Calculated properties

When the reaction SiF2I2* → SiFI2* + F* on Ni-terminated δ-Ni2Si(100) (axes b < a < c) is calculated with RPBE//rev-vdW-DF2 (remark: not checked against measurements), the reaction energy with each species adsorbed separately is -0.49 eV.

We ran rev-vdW-DF2 on a single tantalum adatom on bare TiN(111) ending in Ti and found that its nearest-neighbor Ti distance at the saddle point of the minimum-barrier hop is 2.56 angstrom, its adatom height at the transition state of the easiest hop, relative to the clean surface's outermost atom is 2.00 angstrom, its Bader partial charge at the lowest-barrier hop's transition state is -0.62 e and its absolute Hirshfeld spin moment of the adatom at the saddle point of the easiest hop is 1.54 Bohr magnetons.

We ran DFT-HSE06 on H in an interstitial position in GeSi$_3$ (No. 115) (ordered phase of the alloy) (remark: a lower state may be missing; this method missed its lab check) and found that its transition level (-/+) above E$_v$ is 0.58 eV and its transition level (-/+) below E$_c$ is 0.35 eV.

We ran transition-state theory on HSE06-D3(BJ)//r2SCAN+rVV10 with a ωB97M-V cluster correction on the reaction AsH3(g) → AsH2* + H* (dissociative adsorption) at the two atoms of one dimer (bare Ge and bare Ge) on Cl-terminated Ge(001)-(2×1) except at the reaction site (slab model with a 2.56 nm² lateral cell) (remark: r2SCAN+rVV10 missed its lab check on barriers) and found that its common logarithm of the barrier-crossing frequency per free site, in s⁻¹, from the gas at 1 Torr and 400 °C is 3.0, its common logarithm of the barrier-crossing frequency per free site, in s⁻¹, from the gas at 1 Torr and 500 °C is 2.9, its common logarithm of the rate constant in s⁻¹ for the adsorbed reactant to cross the barrier at 300 °C is 2.7, its common logarithm of the rate constant in s⁻¹ for the adsorbed reactant to cross the barrier at 400 °C is 4.2 and its common logarithm of the rate constant in s⁻¹ for the adsorbed reactant to cross the barrier at 500 °C is 5.3.

When the migration of a lattice Al atom into a neighboring V_Al site in PtAl (No. 198) (jump distance 3.02 Å, fractional displacement (-0.19, 0.31, 0.5)) is calculated with r2SCAN + a wind-force scattering model (remark: this method missed its lab check; its sign is often wrong in transition metals), the electron-wind coefficient K = Z*$_{wind}$ ρ for current along the jump (negative for a push along the electron flow) is -32 μΩ·cm.

When solid Zn(C10H18NO)2 (C10H18NO has SMILES CCC(CC)N=C(C)C=C(C)[O-]) (molecular crystal in the P21/c structure, primitive cell of 4 formula units) is calculated with rev-vdW-DF2, the average length of the Zn–O bonds is 1.973 angstrom, the average length of the Zn–N bonds is 2.004 angstrom, the smallest intermolecular C–H separation is 2.55 angstrom, the shortest H···H contact between neighboring molecules is 2.13 angstrom, the smallest intermolecular O–H separation is 2.48 angstrom and the smallest intermolecular Zn–C separation is 4.12 angstrom.

When a surface Si atom (bonded to 4 Ni and Si, and to N of the adsorbate; 0.2 Å above the adsorbate-free surface's top heavy atom; one of 2 alike) beside reacted N2H4 (split into 2 × NH2 (on Si)) on bare (010) surface of NiSi (space group Pnma, b < a and b < c) (at a coverage of 0.89/nm²) is calculated with PBEsol ΔSCF on r2SCAN+rVV10 geometries (remark: its lab check passed, but had no case like this; the thin slab distorts; the surface is metastable, as it has a lower form; other products may be lower), the BE(Si 2p3/2) relative to the Fermi edge with single-line experimental calibration is 99.74 eV and the ΔE$_B$(Si 2p3/2) relative to the substrate line is -0.02 eV.

We ran DFT-r2SCAN on the P21/c monoclinic phase of Hf$_{0.5}$Zr$_{0.5}$O$_2$ with La dopants at 6.25% of cation sites and charge-neutralizing O vacancies at 1.56% of sites (polar-phase (001) in-plane lattice, ε$_∥$ = -3%, this phase in its lowest-energy epitaxial orientation, single quasirandom Hf$_{15}$Zr$_{15}$La$_2$O$_{63}$ supercell) (remark: not checked against measurements) and found that its theoretical E$_{gap}$ (counting any defect levels) is 4.08 eV.

When the reaction SiH2N(C(CH3)(NCH(CH3)2))(CH(CH3)2)* → iPr-amd* + SiH2* on Cu(111) (iPr-amd: N,N'-diisopropylacetamidinate) is calculated with RPBE//rev-vdW-DF2, the activation energy (E$_a$) relative to the adsorbed reactant state is 1.13 eV.

We ran RPBE//rev-vdW-DF2 on the surface reaction TiHI3* + H* → TiI3* + H2* on the Al-terminated Al3Ti(110) surface (remark: the saddle is only one stage's, and another may be higher; DFT didn't follow the whole path) and found that its E$_{act}$ vs. separately adsorbed reactants is 0.67 eV.

When the gas-phase dissociative ionization e⁻ + ZrCl3(NHMe) → ZrCl3⁺ + NHMe + 2 e⁻ is calculated with PBE0-D3(BJ)//ωB97X-D3(BJ) (remark: not checked against measurements), the thermodynamic threshold energy at 0 K is 11.75 eV.

We ran LAK on r2SCAN geometries on 4H-SiC:P (P63mc, 0.781% of C sites, [P] = 3.8×10²⁰ cm⁻³) (ordered neutral k-site dopants, 4 Si neighbors, undoped-host lattice (r2SCAN), site sym. 3m, w/o SOC) (remark: not checked against measurements; another form is close in energy, and other methods may prefer it) and found that its ΔE$_V$ on doping (host-core aligned) is -0.004 eV, its valence-band-edge spectral weight after doping is 99 %, its P character of the VBM is 0.6 %, its ΔE$_C$ on doping (host-core aligned) is -0.054 eV, its fraction of spectral weight preserved at the conduction band edge is 88 % and its CBM weight on P is 1.5 %.

When the P21/c monoclinic phase of Hf$_{0.5}$Zr$_{0.5}$O$_2$ with Yb dopants at 12.5% of cation sites and charge-neutralizing O vacancies at 3.12% of sites (relaxed lattice parameters and positions (zero stress), one Hf$_{14}$Zr$_{14}$Yb$_4$O$_{62}$ SQS, no configurational averaging) is calculated with r2SCAN+rVV10, the monoclinic angle β is 99.3 deg and the unit-cell volume per cation site is 35.29 Å3.

We ran scalar-relativistic CCSD(T) on an isolated neutral K–Ru atom pair (classical trajectories on the repulsive branch of the lowest potential curve found, at the stated c.m. energy) (remark: not checked against measurements; less sure, as one determinant describes the pair poorly) and found that its momentum-transport cross section for collisions at 100 eV is 3.89 Å², its momentum-transport cross section for collisions at 300 eV is 2.41 Å², its momentum-transport cross section for collisions at 1000 eV is 1.30 Å² and its momentum-transport cross section for collisions at 3000 eV is 0.639 Å².

We ran DFT-PBEsol on a Ru-for-Al substitution in L12 scandium trialuminide (remark: not checked against measurements) and found that its relaxation volume is -2.9 Å3, its lower bound over defect orientations of the formation energy change per unit tensile biaxial strain in the (001) plane is 17 meV/%, its biaxial strain coefficient of the defect formation energy ((001) plane, tensile positive), highest value over all orientations is 30 meV/%, its dE_f/dε for uniaxial stress ∥ [100] (ε > 0 in tension, min. over orientations) is 7 meV/% and its highest slope of formation energy vs. tensile strain among defect orientations, uniaxial stress along [100] is 17 meV/%.

When a Si-for-Al substitution in aluminum nitride (charge 0, spin 1/2, about Cs symmetry, nucleus: N with 4 Al at 1.87 to 1.88 Å, 3.52 Å from the atom with the most spin) is calculated with DFT-HSE06 (remark: this charge is never the stable one), the PAW-sphere p spin population of the atom is 0.014 electrons.